DFT results

formula & symmetry & case & theory & result & observed \\
\hline
rhombohedral V2CN & R-3m, no. 166 & - & r²SCAN & ρ 6.00 g/cm^3; decomposition energy (negative if stable) 114 meV/atom; cohesive energy E_c 6.30 eV atom⁻¹; Fermi-level density of states 0.44 per eV per atom & - \\
monoclinic Cr2VS4 & Cm, no. 8 & - & r²SCAN & ρ 4.08 g/cm^3; decomposition energy (negative if stable) 36 meV/atom; cohesive energy E_c 4.45 eV atom⁻¹ & - \\
Heusler Fe2VSi & - & - & r²SCAN & ρ 7.11 g/cm^3; decomposition energy (negative if stable) -21 meV/atom; cohesive energy E_c 5.03 eV atom⁻¹; Fermi-level density of states 0.36 per eV per atom & - \\
Cs4FeO4 & I-4 & - & PBE & ρ 4.53 g/cm^3; decomposition energy (negative if stable) 17 meV/atom; cohesive energy E_c 3.58 eV atom⁻¹ & - \\
rhombohedral ZrV4N5 & R-3m, no. 166 & spin-unpolarized & PBE & ρ 6.46 g/cm^3; cohesive energy E_c 6.47 eV atom⁻¹; Fermi-level density of states 0.70 per eV per atom & - \\
tetragonal TiVAs & I4/mmm, no. 139 & - & r²SCAN & ρ 6.48 g/cm^3; decomposition energy (negative if stable) 15 meV/atom; cohesive energy E_c 4.94 eV atom⁻¹ & - \\
AgCuSe & Pnma & - & r2SCAN+rVV10 & ρ 7.45 g/cm^3; decomposition energy (negative if stable) 37 meV/atom; cohesive energy E_c 3.44 eV atom⁻¹ & AgCuSe (eucairite): density 7.7 g/cm³ \\
orthorhombic magnesium fluoride & Pnma, no. 62 & spin-unpolarized & r2SCAN+U & ρ 2.97 g/cm^3 & MgF2 (P42/mnm): density 3.18 g/cm³ (Irtran 1) \\